{"compound": "bare W(110) surface", "system": "reaction Hf(NMe2)4 → C8H23HfN4* + H* (by C-H scission; Hf(NMe2)4 = tetrakis(dimethylamido)hafnium) at a full inhibitor layer of 1,2-ethanedithiol (bound by ethanedithiol → C2H4* + 2 S* + H2; 2.0 per nm²), 1.48 nm² cell, gas at 10 Pa", "method": "transition-state theory on optB88-vdW//r2SCAN+rVV10", "remark": "not checked against measurements; the inhibitors move aside, over an unknown barrier; with estimated vibrations", "kB T² d ln k/dT for the reaction from the adsorbed state at 250 °C [eV]": 0.36, "log10(k/s⁻¹) from the adsorbed state at 250 °C": 9.6, "log10 of the back-reaction rate constant in s⁻¹ at 250 °C": 8.1, "log10 of the reaction probability at 250 °C": -2.6}